Calculated properties

## Tl3AsSe3 (R3m)
RPBE results
remark: it relaxed far from the starting structure
enthalpy of formation: -0.33 eV atom⁻¹